Calculated properties

crystal & system & theory & remark & ZPE(TS) − ZPE(separated reactants) [eV] & ΔE$_{ZPE}$ of adsorption, prior to reaction [eV] & zero-point energy correction to the reaction energy from the separated reactants to the product [eV] \\
\hline
H-terminated InN(000$\bar{1}$) & reaction SiH2(g) + H* → SiH3* (insertion in a surface bond) at a surface N atom, θ_H = 0.75 ML, cell area 1.30 nm² & r2SCAN+rVV10 & a structure isn't fully relaxed & -0.03 & 0.16 & 0.09 \\